DFT results

## ordered Mg0.25Zn0.75S (P-43m), point defect As_S, substituted fraction x = 1/16
PBE0-1/3 results
computed occupied-unoccupied gap: 2.459 eV
net spin magnetic moment per cell: 1 Bohr magnetons
highest spin moment of any atom: 0.344 Bohr magnetons

## GaAl3N3P (Cm)
DFT (PBEsol) results
computed occupied-unoccupied gap: 0.068 eV

## In2GaPAs2 (Pm), Sn substituting for As (site 4 of 4), 1 in 8
vdW-DF2 results
remark: doubtful: the moment doesn't fit the electron count, so bands are partly filled on this k-mesh
computed occupied-unoccupied gap: 0.000 eV

## Ag2CuPTe4 (I-4), point defect Pd_Ag (site 2 of 2), substituted fraction x = 1/8
HSE06 hybrid DFT results
computed occupied-unoccupied gap: 0.000 eV

## Bi2Sb2S3 (R-3m), neutral S vacancy (6-fold site), 28-atom cell
HSE06+D3(BJ) results
computed occupied-unoccupied gap: 0.044 eV

## GaP, point defect Cr_Ga, substituted fraction x = 1/27
DFT (PBEsol) results
computed occupied-unoccupied gap: 0.000 eV

## tetragonal SrTiO3, point defect Ru_Ti, substituted fraction x = 1/8
HSE06 hybrid DFT results
computed occupied-unoccupied gap: 1.292 eV
net spin magnetic moment per cell: 2 Bohr magnetons
highest spin moment of any atom: 1.507 Bohr magnetons

## WSTe (P-6m2), point defect As_Te, substituted fraction x = 1/8
r2SCAN+D3(BJ) results
computed occupied-unoccupied gap: 0.000 eV

## 21R-SiC (R3m), point defect Bi_Si (site 2 of 7), with 4.76% bismuth
DFT (PBEsol) results
computed occupied-unoccupied gap: 0.000 eV

## B6P5As (Cm), point defect As_i[0], supercell size: 24 atoms
GFN1-xTB (tight binding) results
computed occupied-unoccupied gap: 0.000 eV

## 2H-MoTe2 (P63/mmc), Cu substituting for Mo, 1 in 8
HSE06 hybrid DFT results
computed occupied-unoccupied gap: 0.000 eV

## Sn5Ge4Si3 (P3m1)
HSE06 hybrid DFT results
computed occupied-unoccupied gap: 0.000 eV

## Ga5P4Sb (R3m), Si substituting for P (site 2 of 4), 1 in 16
DFT (PBEsol) results
remark: doubtful: the moment doesn't fit the electron count, so bands are partly filled on this k-mesh
computed occupied-unoccupied gap: 0.000 eV

## SbAsTe3 (Pnma), point defect I_Te (next to 1 As and 2 Sb), substituted fraction x = 1/24
MS1 results
computed occupied-unoccupied gap: 0.000 eV

## delafossite AgInO2 (R-3m), Ta substituting for Ag, 1 in 7
WC results
computed occupied-unoccupied gap: 0.000 eV

## CdHgSeTe (P-4m2), point defect Zn_Cd, substituted fraction x = 1/8
optB88-vdW results
computed occupied-unoccupied gap: 0.000 eV

## CdSiN2 (Pna21), point defect C_N (site 2 of 2), substituted fraction x = 1/16
HSE06 hybrid DFT results
computed occupied-unoccupied gap: 1.194 eV
net spin magnetic moment per cell: 1 Bohr magnetons
highest spin moment of any atom: 0.384 Bohr magnetons

## Sr4N2HBr (R-3m), point defect C_N, substituted fraction x = 1/8
HSE06 hybrid DFT results
computed occupied-unoccupied gap: 1.311 eV
net spin magnetic moment per cell: 1 Bohr magnetons
highest spin moment of any atom: 0.639 Bohr magnetons

## GaAlNP (P3m1), point defect V_Ga[0], supercell size: 36 atoms
DFT (PBEsol) results
computed occupied-unoccupied gap: 0.000 eV

## Cd8SeTe7 (P3m1), P substituting for Te (site 1 of 7), 1 in 21
r2SCAN meta-GGA results
computed occupied-unoccupied gap: 0.000 eV

## Ruddlesden-Popper Ba2SnO4 (I4/mmm), Re substituting for Sn, 1 in 5
DD-PBE0 results
computed occupied-unoccupied gap: 3.223 eV
net spin magnetic moment per cell: 3 Bohr magnetons

## In6AlAs4Sb3 (R3m)
DFT (PBEsol) results
remark: doubtful: it relaxed to a cell whose proportions differ from the given one's by over 8%
computed occupied-unoccupied gap: 0.000 eV

## Cd2HgTe3 (P3m1), point defect V_Cd[0] (site 4 of 4), supercell size: 36 atoms
DFT (PBEsol) results
computed occupied-unoccupied gap: 0.000 eV

## HfSe3 (P21/m), point defect Ge_Se (site 1 of 3), substituted fraction x = 1/24
DFT-LDA results
computed occupied-unoccupied gap: 0.000 eV

## Cs2Li3GaO4 (Ibam), point defect N_O, substituted fraction x = 1/16
DFT (PBEsol) results
computed occupied-unoccupied gap: 0.424 eV

## SnGe8Si3 (Pmm2), point defect V_Ge[0] (site 6 of 8), supercell size: 24 atoms
HSE06 hybrid DFT results
computed occupied-unoccupied gap: 0.000 eV

## CuMoO4-III (P-1), Ti substituting for Cu, 1 in 4
HSE06 hybrid DFT results
remark: not the ground state
computed occupied-unoccupied gap: 0.950 eV
net spin magnetic moment per cell: 1 Bohr magnetons
highest spin moment of any atom: 0.773 Bohr magnetons

## CdGa4Bi4S (Cm), point defect Li_i[0], supercell size: 30 atoms
HSE06 hybrid DFT results
computed occupied-unoccupied gap: 0.000 eV

## Sr2AlBiO6 (P21/c), point defect V_Bi[0], supercell size: 40 atoms
HSE06 hybrid DFT results
computed occupied-unoccupied gap: 0.489 eV
highest spin moment of any atom: 0.732 Bohr magnetons

## In7P6As (P1), point defect Si_P (site 1 of 3), substituted fraction x = 1/18
HSE06 hybrid DFT results
remark: doubtful: the run may have ended in a false, metastable or unconverged electronic or spin state
computed occupied-unoccupied gap: 0.000 eV

## Ga4BNP4 (R3m)
vdW-DF2 results
computed occupied-unoccupied gap: 0.000 eV

## Na2TiF6 (P-31m), point defect O_F, substituted fraction x = 1/18
DFT (PBEsol) results
computed occupied-unoccupied gap: 0.684 eV